DFT results

DFT (r2SCAN) gives Sb 3d core electrons in orthorhombic antimony trisulfide (reference: antimony, in space group 166) a core-level binding energy referenced to the VBM of 528.57 eV, a core-electron binding energy shift (ΔCEBE) of 0.37 eV, an initial-state contribution to the binding energy shift of -0.39 eV and a core-hole screening contribution to the binding energy shift of 0.75 eV. hybrid DFT (HSE06) predicts that O 1s core electrons in calcite (calcium carbonate) has a core-level binding energy referenced to the VBM of 528.35 eV.